crystal  case  method  remark  In 1s BE shift (initial state only) vs. mean In BE of the defect-free film [eV]  initial-state In 1s core-level binding energy shift relative to the same atom in the defect-free structure [eV]
InGaZnO4 (amorphous, quench rate = 3 K/ps)  In atom (bonded to 4 O; 3.42 Å from the defect) at interstitial H (charge -1; as H on metal; nearest metals Ga at 1.6 Å, Zn at 2.0 Å, Ga at 2.7 Å, Ga at 2.8 Å and Zn at 3.0 Å)  r²SCAN  not checked against measurements; a learned potential made the glass; usually not the lowest form at this charge; without the cell's charged background, about 0.2 eV higher per unit of positive charge; with the core hole its sign may differ  0.03  0.09